Computed values

gaseous Te(NHMe)(NEtMe), name: (ethylmethylamido)(methylamido)tellurium / binary-encounter-Bethe (BEB) theory on Hartree-Fock orbitals with an ωB97M-V threshold (remark: this method missed its lab check) / peak total electron-impact ionisation cross-section 20.2 Å²
gaseous Pt(CO)2(py), name: dicarbonyl(pyridine)platinum / binary-encounter-Bethe (BEB) theory on Hartree-Fock orbitals with an ωB97M-V threshold (remark: not checked against measurements) / peak total electron-impact ionisation cross-section 23.6 Å² / electron ionization (EI) cross-section peak energy 81 eV
gaseous AlH2(NEt2), name: (diethylamido)dihydridoaluminium / binary-encounter-Bethe (BEB) theory on Hartree-Fock orbitals with an ωB97M-V threshold (remark: this method missed its lab check) / peak total electron-impact ionisation cross-section 16.6 Å²
gaseous CF2Cl, name: chlorodifluoromethyl radical / binary-encounter-Bethe (BEB) theory on G0W0 levels//ωB97X-D3(BJ) (remark: this method missed its lab check) / peak total electron-impact ionisation cross-section 6.97 Å²
gaseous Sb(vinyl)Cl2, name: dichloro(vinyl)antimony / binary-encounter-Bethe (BEB) theory on G0W0 levels//ωB97X-D3(BJ) (remark: this method missed its lab check) / peak total electron-impact ionisation cross-section 16.5 Å²
gaseous Ni(MeCp)2, name: bis(methylcyclopentadienyl)nickel / binary-encounter-Bethe (BEB) theory on G0W0 levels//ωB97X-D3(BJ) (remark: not checked against measurements) / peak total electron-impact ionisation cross-section 33.9 Å² / electron ionization (EI) cross-section peak energy 76 eV
gaseous SnClI2, name: chlorodiiodotin / binary-encounter-Bethe (BEB) theory on G0W0 levels//ωB97X-D3(BJ) (remark: this method missed its lab check) / peak total electron-impact ionisation cross-section 18.6 Å²
gaseous MoHCl2, name: dichlorohydridomolybdenum / binary-encounter-Bethe (BEB) theory on G0W0 levels//ωB97X-D3(BJ) (remark: not checked against measurements) / peak total electron-impact ionisation cross-section 12.7 Å² / electron ionization (EI) cross-section peak energy 68 eV